DFT results

We ran r2SCAN+rVV10 on initially bare GaAs(110), after adsorbing 8.9 H per nm² (1.35 nm² cell) (remark: from a provisional projection) and found that its mean H-Ga ICOHP (added H bonded to 1 Ga) is -5.87 eV and its mean H-Ga bond order ICOBI (added H bonded to 1 Ga) is 0.91.